First-principles data

We ran r2SCAN on Co3Ge2 [R-3m] and found that its d(log moment)/d(log volume) is 1.80 and its hydrostatic bulk modulus is 149 GPa.
When orthorhombic VZrB$_2$ [Amm2, No. 38] is calculated with r2SCAN, the d(log moment)/d(log volume) is 4.49 and the hydrostatic bulk modulus is 199 GPa.
We ran r2SCAN+U on monoclinic SnWP$_2$O$_8$ [C2/m, No. 12] and found that its d(log moment)/d(log volume) is 0.03 and its hydrostatic bulk modulus is 57.4 GPa.
When cubic Rh$_3$Co [Pm$\bar{3}$m, No. 221] is calculated with r2SCAN, the d(log moment)/d(log volume) is 0.79 and the hydrostatic bulk modulus is 249 GPa.
When monoclinic Ti$_2$Te$_2$S [P2$_1$/m, No. 11] is calculated with r2SCAN, the d(log moment)/d(log volume) is 2.96 and the hydrostatic bulk modulus is 45.2 GPa.
When trigonal NiTi [P31m, No. 157] is calculated with r2SCAN, the d(log moment)/d(log volume) is 0.78 and the hydrostatic bulk modulus is 162 GPa. When NiTi (phase not stated) is measured, the bulk modulus is 140 GPa.
When orthorhombic MoTi$_3$Sr$_6$O$_{14}$ [Pmm2, No. 25] is calculated with r2SCAN+U, the d(log moment)/d(log volume) is 0.63 and the hydrostatic bulk modulus is 154 GPa.
When tetragonal Fe$_6$Ca$_2$P$_5$ [I4/mmm, No. 139] is calculated with r2SCAN, the d(log moment)/d(log volume) is 1.30 and the hydrostatic bulk modulus is 59.3 GPa.
When tetragonal Ni$_4$ZrAs$_2$ [P4$_2$/mnm, No. 136] is calculated with r2SCAN, the d(log moment)/d(log volume) is 5.10 and the hydrostatic bulk modulus is 186 GPa.
We ran r2SCAN on hexagonal Fe$_3$Ge and found that its d(log moment)/d(log volume) is 0.87 and its hydrostatic bulk modulus is 136 GPa.
When Co2AlGe [Fm-3m] is calculated with r2SCAN, the d(log moment)/d(log volume) is 1.16 and the hydrostatic bulk modulus is 196 GPa.
We ran r2SCAN+rVV10 on orthorhombic Sr$_6$AsP$_2$ [Pnnm, No. 58] and found that its d(log moment)/d(log volume) is -0.03 and its hydrostatic bulk modulus is 26.6 GPa.